Computed values

Crystal; Case; Functional; Remark; Result
aqueous cleavage of the Si-F bond of Si(SiH3)3-F (a cluster model of silicon after a halogen's etch) by water (helped by F⁻); plus 3 explicit H2O, etchant conc. 1 M, proceeding directly with no adduct on a path other than the lowest found; r²SCAN-D4/SMD//B3LYP-D4; this method missed its lab check; Gibbs energy of activation at 25 °C taken as the largest increase from the reactants or any preceding minimum 56.0 kJ mol⁻¹
aqueous SiF3-OSiH3 + HF + H3O⁺ reaction (Si–O cleavage, SiO2 cluster model); 3 additional explicit water molecules, 1 M preassociated etchant, alternative associative pathway, not the lowest path found; ωB97M-V/C-PCM//B3LYP-D4; this method missed its lab check; Gibbs energy of activation at 25 °C taken as the largest increase from the reactants or any preceding minimum 52.9 kJ mol⁻¹
aqueous cleavage of the Si-N bond of SiCl(OH)2-NHSiH3 (a cluster model of nitride with leftover Cl) by acid hydrolysis with H3O⁺; 3 added explicit waters, c(etchant) = 1 mol/L, along the associative path; PBE0-D3(BJ)/SMD//B3LYP-D4; "this method missed its lab check; ωB97M-V's Si-N barriers are far below those from measured etch rates"; "Gibbs energy of activation at 25 °C taken as the largest increase from the reactants or any preceding minimum 57.7 kJ mol⁻¹; log10(k_Eyring/s⁻¹) per bond at 25 °C with 1 mol/L etchant 2.7"
aqueous cleavage of the Si-O bond of SiF2-O in the ring SiF2O(SiH2O)3 (a cluster model of SiO2) by F⁻; 3 additional explicit water molecules, 1 M etchant, associative pathway, not the lowest path found; LC-ωPBE-D3(BJ)/SMD//B3LYP-D4; this method missed its lab check; Gibbs energy of activation at 25 °C taken as the largest increase from the reactants or any preceding minimum 47.0 kJ mol⁻¹
aqueous B(OH)2-OSi(OH)3 + H2O reaction with H3PO4 assistance (B-O cleavage, borosilicate glass cluster model); 3 added explicit waters, c(etchant) = 1 mol/L, along the associative path; r²SCAN-D4/SMD//B3LYP-D4; this method missed its lab check; "Gibbs energy of activation at 25 °C taken as the largest increase from the reactants or any preceding minimum 47.1 kJ mol⁻¹; log10(k_Eyring/s⁻¹) per bond at 25 °C with 1 mol/L etchant 4.5"
aqueous cleavage of the Si-O bond of Si(CH=CH2)(OH)2-OSiH3 (a cluster model of a low-k film or a silane's monolayer) by H3PO4; 3 additional H2O treated explicitly, etchant at 1 mol dm⁻³, associative route as a second alternative to the lowest found; r²SCAN-D4/SMD//B3LYP-D4; this method missed its lab check; Gibbs energy of activation at 25 °C taken as the largest increase from the reactants or any preceding minimum 80.6 kJ mol⁻¹
HF attack on GeF3-H with Ge–H cleavage in water; 3 additional explicit water molecules, 1 M etchant, associative pathway, not the lowest path found; LC-ωPBE-D3(BJ)/SMD//B3LYP-D4; "this method missed its lab check; rough, as a constrained structure stands in for a saddle; ωB97M-V's barriers for Ge and SiGe are far above those from measured etch rates"; Gibbs energy of activation at 25 °C taken as the largest increase from the reactants or any preceding minimum 93.4 kJ mol⁻¹
aqueous cleavage of the In-N bond of [In(OH)3-NH2]⁻ (a cluster model of InN in an alkali) by acid hydrolysis with H3O⁺; 3 extra explicit H2O, [etchant] = 1 M, hydrolysis pathway; LC-ωPBE-D3(BJ)/SMD//B3LYP-D4; "this method missed its lab check; the metal has fewer neighbors than in many solids, so may react far more easily than its film; the metal may hold too few waters; ωB97M-V's barriers on metals are below measured ones"; "Gibbs energy of activation at 25 °C taken as the largest increase from the reactants or any preceding minimum 44.5 kJ mol⁻¹; log10(k_Eyring/s⁻¹) per bond at 25 °C with 1 mol/L etchant 5.0"
aqueous-phase Si–H scission by OH⁻ in the SiH2(SiH3)-H cluster model of Si; 3 added explicit waters, c(etchant) = 1 mol/L, along the associative path; ωB97M-V/C-PCM//B3LYP-D4; this method missed its lab check; "Gibbs energy of activation at 25 °C taken as the largest increase from the reactants or any preceding minimum 62.9 kJ mol⁻¹; log10(k_Eyring/s⁻¹) per bond at 25 °C with 1 mol/L etchant 1.8"
Ge-H scission by HF2⁻ (aq., Ge(SiH3)F2-H cluster for SiGe); 3 added explicit waters, c(etchant) = 1 mol/L, along the associative path; ωB97M-V/C-PCM//B3LYP-D4; "this method missed its lab check; ωB97M-V's barriers for Ge and SiGe are far above those from measured etch rates"; "Gibbs energy of activation at 25 °C taken as the largest increase from the reactants or any preceding minimum 102.5 kJ mol⁻¹; log10(k_Eyring/s⁻¹) per bond at 25 °C with 1 mol/L etchant -5.2"
the aqueous oxidation of the Si-Si bond of SiH2(OH)-Si(SiH3)(GeH3)2 (a cluster model of SiGe) by H2O2; 3 further explicit waters, etchant at 1 mol/L, an alternative to the lowest path found, multistep oxidation; PBE0-D3(BJ)/SMD//B3LYP-D4; this method missed its lab check; Gibbs energy of activation at 25 °C taken as the largest increase from the reactants or any preceding minimum 75.9 kJ mol⁻¹
breaking of the Ge-Sn bond in a cluster model of GeSn, GeH3-SnH3, on reaction with HF in the aqueous phase; plus 3 explicit H2O, etchant conc. 1 M, proceeding directly with no adduct on a path other than the lowest found; DLPNO-CCSD(T)/CBS//B3LYP-D4 plus ωB97M-V/SMD solvation; "this method missed its lab check; rough, as a constrained structure stands in for a saddle"; Gibbs energy of activation at 25 °C taken as the largest increase from the reactants or any preceding minimum 160.4 kJ mol⁻¹